DFT results

Formula & Space group & Case & Functional & Remark & Result & experiment \\
\hline
InSb$_2$Se & #2 & (010)-oriented surface, 14.0 Å thick & PBEsol & - & surface energy γ 0.06 J/m2 & - \\
NiO$_6$Y$_2$Zn & #148 & - & r2SCAN+rVV10 & - & formation energy from the elements -2.60 eV atom⁻¹ & - \\
TlCl & Fm-3m & (001) surface, 12.7 Å film & SCAN & - & calculated smallest valence-to-conduction band gap at the same k-point 3.384 eV & bulk TlCl (Pm-3m): smallest direct gap 3.42 eV \\
alpha-CuH$_4$O$_4$P$_2$ & - & neutral vacancy on the oxygen sublattice (V$_{\mathrm{O}}$) (site 2 of 2), 44-atom supercell, elemental reference states & r2SCAN+D4 & doubtful: it includes the strain energy of another functional's geometry & formation enthalpy 3.71 eV & - \\
PtS$_2$Se$_2$Ta & #156 & neutral vacancy on the selenium sublattice (V$_{\mathrm{Se}}$) (next to 3 Pt), 24-atom supercell, elemental reference states & MACE-MPA-0 (machine-learned potential) & doubtful: it includes the strain energy of another functional's geometry & formation enthalpy 1.84 eV & - \\
C$_7$Nb$_3$TaTi$_3$ & #160 & - & r2SCAN-L & doubtful: it includes the strain energy of another functional's geometry & formation energy from the elements -0.84 eV atom⁻¹ & - \\
monoclinic gallium(III) sulfide & #9 & - & HSE03 & - & calculated bandgap energy 2.76 eV & optical gap 3.44 eV (α, monoclinic) \\
ordered In$_{0.625}$Al$_{0.375}$P$_{0.875}$As$_{0.125}$ & #160 & neutral vacancy on the indium sublattice (V$_{\mathrm{In}}$) (site 2 of 5), 64-atom simulation cell & HSE06 & doubtful: the moment doesn't fit the electron count, so bands are partly filled on this k-mesh & calculated widest DOS gap near the Fermi level E$_F$ 0.621 eV; calculated energy of the lowest unoccupied state relative to the highest occupied state 0.000 eV; net spin magnetic moment per cell 2.321 μ_B; max. atomic spin moment m$_s$ 0.487 μ_B & - \\
FeNb$_2$Pd & #123 & nickel-for-iron substitution (Ni$_{\mathrm{Fe}}$), with 25% nickel & r2SCAN & - & unit-cell parameter a 2.807 angstrom; c-axis lattice parameter 7.634 angstrom; mean dopant–neighbour distance over the 12 closest atoms 2.700 angstrom; lattice volume change on a per-atom basis 0.029 % & - \\
GeSc$_2$Te & #194 & (11-20)-oriented surface, 4.0 Å thick & LDA & - & E$_{vac}$ − E$_{VBM}$ 4.96 eV & - \\
Al$_2$AsBP$_2$ & #156 & (11-20)-oriented surface, 3.7 Å thick & HSE06 & doubtful: it includes the strain energy of another functional's geometry & surface energy γ 0.66 J/m2 & - \\
lithium aluminum selenide & Pna2$_1$, no. 33 & (0 1 0) surface, d$_{slab}$ = 8.3 Å & HSE06 & - & mean NN distance 2.367 angstrom; film thickness (nucleus to nucleus) 6.880 angstrom; shortest interatomic distance d$_{min}$ 2.241 angstrom & - \\